Calculated properties

transition-state theory on r2SCAN+rVV10 gives the reaction Hf(NMe2)4 → HfC8H24N4(H)* (in which the surface's O-H bond parts, with what it took from the surface in brackets; Hf(NMe2)4 = tetrakis(dimethylamido)hafnium) at a full inhibitor layer of (dimethylamino)dimethyl(3,3,3-trifluoropropyl)silane (bound by SiMe2(C2H4CF3)(NMe2) + H* → SiC5H10F3* + C2H7N; 1.7 per nm²) on amorphous HfO2 surface bearing 6.7 OH groups per nm² (1.19 nm² surface unit cell, gas-phase pressure of 10 Pa) (remark: not checked against measurements; one patch of a glass that a learned potential made; with estimated vibrations) a log₁₀ of the Arrhenius prefactor for the surface reaction starting from the adsorbed state, in s⁻¹, at 250 °C of 9.9 and a log10 of the first-order rate constant for reaction of the adsorbed species, in s⁻¹, at 250 °C of 4.1. transition-state theory on r2SCAN+rVV10 gives the reaction [C6H6N]* + Hf(OiPr)4 → OiPr* + [C6H6N]Hf(OiPr)3 (Hf(OiPr)4 = tetraisopropoxohafnium) at a full inhibitor layer of aniline (bound by aniline → C6H6N* + ½ H2; 5.4 per nm²) on pristine Cu(111) (1.48 nm² surface unit cell, gas-phase pressure of 10 Pa) (remark: not checked against measurements; a surface atom is drawn up, over an unknown barrier; an inhibitor lifts off the surface, over an unknown barrier; an unconfirmed saddle; with estimated vibrations) a log₁₀ of the Arrhenius prefactor for the surface reaction starting from the adsorbed state, in s⁻¹, at 250 °C of 12.5 and a log10 of the first-order rate constant for reaction of the adsorbed species, in s⁻¹, at 250 °C of -7.9. transition-state theory on r2SCAN+rVV10 predicts that the reaction Co(CO)3(NO) → Co(CO)3(NO)* (between the inhibitors) at a full inhibitor layer of (dimethylamino)trimethylsilane (bound by SiMe3(NMe2) → SiC5H14N* + ½ H2; 1.9 per nm²) on pristine Ru(0001) (1.57 nm² surface unit cell, gas-phase pressure of 10 Pa) (remark: not checked against measurements; from a constrained structure, not a true saddle; the inhibitors move aside, over an unknown barrier; the top may be a constrained point on the way into the layer; with estimated vibrations) has a log₁₀ of the Arrhenius prefactor for the surface reaction starting from the adsorbed state, in s⁻¹, at 250 °C of 12.1 and a log10 of the first-order rate constant for reaction of the adsorbed species, in s⁻¹, at 250 °C of 5.2. transition-state theory on r2SCAN+rVV10 gives the reaction [C4H9S]* + HfCp2Cl2 → Cl* + [C4H9S]Hf(C5H5)2Cl (HfCp2Cl2 = dichlorobis(cyclopentadienyl)hafnium) at a full inhibitor layer of butanethiol (bound by BuSH → C4H9S* + ½ H2; 6.1 per nm²), less one molecule per cell, on pristine W(110) (1.48 nm² surface unit cell, gas-phase pressure of 10 Pa) (remark: not checked against measurements; from a constrained structure, not a true saddle; the reference layer relaxed to a lower form; with estimated vibrations) a log₁₀ of the Arrhenius prefactor for the surface reaction starting from the adsorbed state, in s⁻¹, at 250 °C of 12.0 and a log10 of the first-order rate constant for reaction of the adsorbed species, in s⁻¹, at 250 °C of -34.9. transition-state theory on r2SCAN+rVV10 predicts that the reaction [C6H6N]* + Ru(EtCp)(NC4H4) → EtCp* + [C6H6N]Ru(NC4H4) (Ru(EtCp)(NC4H4) = (ethylcyclopentadienyl)(pyrrolyl)ruthenium) at a full inhibitor layer of aniline (bound by aniline → C6H6N* + ½ H2; 4.5 per nm²) on clean (100)-oriented TiN surface (1.78 nm² surface unit cell, gas-phase pressure of 10 Pa) (remark: not checked against measurements; from a constrained structure, not a true saddle; its electronic state is in doubt; with estimated vibrations) has a log₁₀ of the Arrhenius prefactor for the surface reaction starting from the adsorbed state, in s⁻¹, at 250 °C of 13.1 and a log10 of the first-order rate constant for reaction of the adsorbed species, in s⁻¹, at 250 °C of -48.6.